First-principles data

Compound & Space group & Theory & Calculated direct gap Eg,dir [eV] \\
\hline
MoYN3 & Cmcm & DD-r²SCANH & 1.978 \\